First-principles data

When RuPd2Co3Si3 [Amm2] is calculated with DFT (PBEsol), the ΔH_f is -0.51 eV/atom.

We ran DFT (PBEsol) on Mg3S2Se [I-4m2] and found that its cell volume per atom is 23.7 A^3/atom.